Calculated properties

crystal & space group & case & theory & remark & result \\
\hline
monoclinic HfO2 & P21/c & Ba on Hf's site next to Zr on Hf's site & HSE & the host may rearrange around Ba_Hf–Zr_Hf(0); the host may rearrange around Ba_Hf(0) & binding energy E$_{b}$ for neutral defects (isolated defects minus complex) 0.04 eV \\
α-quartz SiO2 & P3221 & Al on Si's site next to S on O's site & r²SCAN & - & binding energy E$_{b}$ for Al$_{\mathrm{Si}}^{•}$ + S$_{\mathrm{O}}^{•}$ -> (Al$_{\mathrm{Si}}$–S$_{\mathrm{O}}$)$^{••}$ (isolated defects minus complex) 2.57 eV; binding energy E$_{b}$ for Al$_{\mathrm{Si}}^{×}$ + S$_{\mathrm{O}}^{•}$ -> (Al$_{\mathrm{Si}}$–S$_{\mathrm{O}}$)$^{•}$ (isolated defects minus complex) 1.56 eV; binding energy E$_{b}$ for Al$_{\mathrm{Si}}$′ + S$_{\mathrm{O}}^{•}$ -> (Al$_{\mathrm{Si}}$–S$_{\mathrm{O}}$)$^{×}$ (isolated defects minus complex) 1.64 eV; binding energy E$_{b}$ for Al$_{\mathrm{Si}}$′ + S$_{\mathrm{O}}^{×}$ -> (Al$_{\mathrm{Si}}$–S$_{\mathrm{O}}$)′ (isolated defects minus complex) 0.22 eV \\
hafnon (hafnium orthosilicate) & - & Si–Si defect pair (Si$_{\mathrm{Hf}}$–Si$_{\mathrm{Hf}}$) & HSE & Si_Hf–Si_Hf(+4) may not be converged; the host may rearrange around Si_Hf(+2) & binding energy E$_{b}$ for Si$_{\mathrm{Hf}}^{••}$ + Si$_{\mathrm{Hf}}^{••}$ -> (Si$_{\mathrm{Hf}}$–Si$_{\mathrm{Hf}}$)$^{••••}$ (isolated defects minus complex) 1.30 eV \\
β-gallia & C2/m, No. 12 & Ti–C defect pair (Ti$_{\mathrm{Ga}}$–C$_{\mathrm{O}}$) & HSE & C_O–Ti_Ga(+6) has rearranged away from the named sites; C_O–Ti_Ga(+6) may not be converged; the host may rearrange around C_O–Ti_Ga(+6); C_O(+5) may not be converged & binding energy E$_{b}$ for C$_{\mathrm{O}}^{•••••}$ + Ti$_{\mathrm{Ga}}^{•}$ -> (C$_{\mathrm{O}}$–Ti$_{\mathrm{Ga}}$)$^{••••••}$ (isolated defects minus complex) -1.39 eV \\